Computed values

Al2Te2Se (Imm2)
functional: r2SCAN+rVV10
formation energy: -0.7 eV/atom

Na2HfSi2O7 (P-1, triclinic)
functional: r2SCAN
formation energy: -3.0 eV/atom

HfTiRu2 (P4/mmm, tetragonal)
functional: r2SCAN
formation energy: -0.8 eV/atom

Cu2BeGeSe4 (I-4, tetragonal)
functional: r2SCAN
formation energy: -0.5 eV/atom

rock-salt manganese telluride
functional: r2SCAN
formation energy: -0.5 eV/atom
experimental value: MnTe (P63/mmc): formation enthalpy -26.2 kcal/mol (298 K, vaporisation measurements)

ZrMoO4 (Cmmm)
functional: r2SCAN
formation energy: -2.8 eV/atom

sodium indium tungstate (NaInW2O8) (P2/c, monoclinic)
functional: r2SCAN
formation energy: -2.3 eV/atom

pyrite-type PbO2 (Pa-3)
functional: r2SCAN+rVV10
formation energy: -1.0 eV/atom
experimental value: PbO2 (β, P42/mnm): formation enthalpy -66.12 kcal/mol (298 K)

Cu6InO8 (Fm-3m, cubic)
functional: r2SCAN
formation energy: -0.9 eV/atom

MnCoSb (P6_3/mmc, hexagonal), no spin
functional: r2SCAN
formation energy: 0.5 eV/atom

Ti4In2C (Pnnm, orthorhombic)
functional: r2SCAN
formation energy: -0.4 eV/atom